DFT results

With HSE06@PBE, we obtain for MgCdIn4O8 (space group F-43m, no. 216) a calculated band-gap energy of 2.91 eV.